Calculated properties

LDA gives ordered Ta0.5Nb0.5TiO4 (Pmmm, orthorhombic) a net magnetization of 0.0 Bohr magnetons per atom. GFN1-xTB (tight binding) gives PbGe7 (Pmm2, orthorhombic) an elastic Debye temperature θD of 242.6 K. SevenNet-0 (machine-learned potential) predicts that ScCu2AlO4 (P312, trigonal) has an E_form of -2.2 eV/atom. PET-OMat-S (machine-learned potential) predicts that TiW2Ta2 (Cm, monoclinic) (uniaxial [001] strain of -3.6%) has an elastic strain energy of 10.75 meV atom⁻¹ and an applied uniaxial stress (σ > 0 for tension) of -5.976 GPa. SCAN predicts that Hf3GeO8 (Cmmm, orthorhombic) (remark: doubtful) has a reciprocal of the direction-averaged inverse hole effective mass of 0.828 mₑ. PET-OMat-S (machine-learned potential) predicts that Ti2InS3 (P-3m1) has an elastic stiffness constant C11 of 100.9 GPa, an elastic stiffness constant C12 of 30.51 GPa, an elastic stiffness constant C13 of 23.10 GPa, an elastic stiffness constant C33 of 46.55 GPa and an elastic stiffness constant C44 of -8.19 GPa. LDA predicts that RbMnTe2 (I-4m2) has an average DOS within approximately ±0.2 eV of the Fermi level of 0.443 states/eV per atom, a Fermi-surface average of vF of 3.602 10⁵ m/s, a spin polarization P close to the Fermi level of 99.80 % and a highest spin moment of any atom of 3.712 μ_B. PBE gives CdPbP2 (P-4m2, tetragonal) (pressurized to 2 GPa) an a-axis length of 4.240 Å, a c-axis length of 5.975 Å, a density ρ of 5.898 g/cm3 and an average nearest-neighbour interatomic distance of 2.573 Å. PBEsol gives NaSb (P4/mmm, tetragonal) (same cell size and shape as NaBi) a lowest zone-center optical phonon frequency (negative if imaginary) of 106.2 cm-1. LDA gives Sr2NbTiO6 (P4/mmm, tetragonal) ((100) biaxial strain, ε = +1.5%) a c-axis length of 7.969 Å, a density ρ of 5.511 g/cm3, an average nearest-neighbour interatomic distance of 2.115 Å, a min. O–1NN distance of 1.952 Å, a maximum distance from O to its first-shell neighbors of 2.005 Å and a strain along the (100) plane normal of -0.719 %. PBEsol predicts that CuMnSeTe (Cm) has an E_form of -0.1 eV/atom. PBE+D3(BJ) gives ScVF6 (P-31m, trigonal) a density ρ of 2.928 g/cm3, an average nearest-neighbour interatomic distance of 1.975 Å, an a-axis length of 4.996 Å, a c-axis length of 5.507 Å and an average of the 2 shortest interatomic distances from the F site of 2.009 Å.